## orthorhombic Ti4La3O12 (space group Amm2)
r2SCAN results
net spin moment: 0.00 μB/atom